First-principles data

* C54 TiSi2 (#70), substitutional germanium impurity at the titanium site: PBEsol (remark: not checked against measurements) lowest principal elastic dipole moment (positive sign: defect expands the lattice) 0.1 eV, intermediate principal elastic dipole component (sign convention: positive = expansive) 3.2 eV, largest principal value of the elastic dipole tensor (positive for lattice expansion) 13.4 eV
* amorphous In-Ga-Zn-O (In:Ga:Zn = 10:1:1), O atom (of a hydroxyl; neighbours Zn at 1.97 Å (which has 4 O), In at 2.28 Å (6 O), In at 2.45 Å (6 O); H at 0.992 Å; 0.99 Å from the defect) at interstitial H (charge -1; as a hydroxyl; nearest metals In at 2.6 Å, Zn at 2.6 Å, In at 2.7 Å, In at 2.8 Å and Zn at 2.9 Å): r²SCAN (remark: such values missed their lab check; a learned potential made the glass; it may ionize in a larger cell; metals trap two of the electrons, and in HSE06 such forms are almost never as stable as charge +1) nuclear quadrupole coupling constant C_Q of ¹⁷O -4.74 MHz, ηQ 0.42
* SiCl4 adsorbed on bare zinc-blende ZnS(110), coverage 0.82 per nm², reacted: split into SiCl3 (on S and Zn) and Cl (on Zn), 1 Si-Cl bond opened: ωB97M-V//r²SCAN+rVV10 (remark: the same calculation in r2SCAN+rVV10 missed its lab check; other products may be lower) energy change on reactive adsorption of the gas-phase molecule (negative if exothermic) -0.75 eV
* TaN(001)/a-HfO2/TaN(001) MIM structure with 4.8 added oxygen atoms per nm², N atom (bonded to 6 Ta at 2.17 to 2.30 Å; 3.1 Å from the defect's centre; 2.2 Å into the electrode from the electrode's outer plane) at an N vacancy (4.4 Å into the electrode from the electrode's outer plane) in a stack: PBEsol ΔSCF on r²SCAN geometries (remark: atoms' shifts narrowly missed their lab check; one small model of the interface; the stack has a lower, rebuilt form) N 1s XPS peak position in binding energy (EF = 0, calibrated to one measured peak) 398.36 eV, N 1s XPS peak shift on the binding-energy scale, measured from the mean position inside the defect-free electrode 0.06 eV, initial-state contribution to the N 1s core-level shift relative to the mean line position inside the electrode without the defect 0.04 eV, screening contribution to the N 1s binding-energy shift, referenced to the average inside the electrode of the defect-free stack 0.02 eV
* the reaction H2O* + I* → HI* + OH* on Al/Ir-terminated IrAl(110): harmonic transition-state theory on r²SCAN+rVV10//rev-vdW-DF2 (remark: the same calculation in rev-vdW-DF2 missed its lab check on barriers; the saddle is mainly another motion than the bond's breaking) log10 of the forward rate constant in site⁻¹ s⁻¹ at 200 °C and unit coverages -0.9, log10 of the forward rate constant in site⁻¹ s⁻¹ at 300 °C and unit coverages 1.4, log10 of the forward rate constant in site⁻¹ s⁻¹ at 400 °C and unit coverages 3.0, base-10 logarithm of the per-site reverse rate constant in s⁻¹ at 300 °C and unit coverages 11.6
* O_i in a-In-Ga-Zn-O (In:Ga:Zn = 3:1:2), at a site where it rests at charge 0 as a peroxide ion, with O bonded to In at 2.12 Å, In at 2.20 Å, and O bonded to Zn at 2.03 Å, In at 2.19 Å, In at 2.27 Å, Fermi level at the conduction band minimum, against ½O2: DD-PBE0 (remark: a learned potential made the glass; not checked against measurements, and a related check on crystals missed; one site in one model) defect formation energy, q = 0 1.05 eV, defect formation energy, q = -2 -1.11 eV
* surface decomposition of WOCl* to WO* + Cl* on the Si termination of tetragonal-phase WSi2(112): rev-vdW-DF2 breaking W-Cl bond distance at the TS 3.04 Å, ν‡ (magnitude of the imaginary frequency, fixed slab) 37 1/cm, q_Bader(ads) at the TS -1.50 e, zero-point energy correction to the forward activation energy -0.01 eV
* slab of Si0.5Ge0.5(100)-(2×1) with each dimer atom's dangling bond saturated by one H and a further 3.3 O atoms adsorbed per nm², removal of one surface atom as SiO(g), 1.23 nm² supercell: r²SCAN+rVV10 (remark: not checked against measurements; a rebuilt layer, which a real surface needn't reach; an upper bound; one random arrangement of the alloy) lowest-energy removal cost among the sites examined, any ligands taken off the surface 4.31 eV
* Al/Ni-terminated NiAl(110) with adsorbed CH3CN: rev-vdW-DF2 length of the C–N bond in the adsorbed state 1.32 Å
* gaseous AlCpH, name: (cyclopentadienyl)hydridoaluminium: PBE0-D3(BJ)//ωB97X-D3(BJ) (remark: not checked against measurements) vertical ionisation energy (VIE) 6.52 eV, adiabatic ionization energy 5.41 eV, VEA 0.18 eV, adiabatic electron affinity (rearranged anion) 1.02 eV, vertical detachment energy of the rearranged anion 1.90 eV
* gas-phase ion-pair formation e⁻ + Si(NEt2)(OMe)2 → Si(OMe)2⁺ + NEt2⁻ + e⁻: ωB97M-V//ωB97X-D3(BJ) (remark: not checked against measurements) thermochemical threshold Eth(0 K) 9.67 eV
* aqueous conversion of TaO(OH)3(H2O)2, HCO3⁻ and H⁺ into Ta(HCO3)(OH)4(H2O) plus H2O, ligand, in any protonation state: carbonate: ωB97M-V/SMD//B3LYP-D4 with 12 explicit outer waters plus a DLPNO-CCSD(T) correction found without them (remark: not checked against measurements, and ωB97M-V/SMD's mean absolute error on binding constants is 1.8 log units) logarithm of the equilibrium constant (log_10 K) at 25 °C 3.0
* one Mo atom filling a monovacancy 2.3 Å beneath the Pt(111) surface: r²SCAN+rVV10 on rescaled rev-vdW-DF2 geometries (remark: the same calculation in rev-vdW-DF2 missed its lab check on pure metals) substitution energy E_sub (Mo on the Pt site, elemental solid reference states) -2.05 eV, energy of segregation from the corresponding site 4.6 Å deep to this site (negative if favorable) -0.16 eV
* the reaction MoOCl3(g) + 3/2 H2O(g) → Mo(s) + 5/4 O2(g) + 3 HCl(g): ωB97M(2) with measured sublimation enthalpies (remark: the same calculation in ωB97M-V missed its lab check) reaction enthalpy ΔH at T = 298 K 5.85 eV
* bare Cu(111) surface, C atom (bonded to 2 O and C) of intact adsorbed CF3COOH, 1.14 nm⁻² coverage: r²SCAN+rVV10 minimum C–O bond length 1.22 Å, length of the longest carbon–oxygen bond 1.30 Å, internuclear distance of the carbon-carbon bond 1.54 Å, z coordinate relative to the highest non-hydrogen atom of the slab without adsorbate 3.1 Å
* CC(O)CHC(CF3)O* → CHC(CF3)O* + CCO* on Ru(0001): harmonic transition-state theory on rev-vdW-DF2 (remark: this method missed its lab check on barriers) log10 of the rate constant of the forward reaction in s⁻¹ at 200 °C 9.2, log10 of the rate constant of the forward reaction in s⁻¹ at 300 °C 10.1, log10 of the rate constant of the forward reaction in s⁻¹ at 400 °C 10.7, base-10 logarithm of the per-site reverse rate constant in s⁻¹ at 300 °C and unit coverages 3.9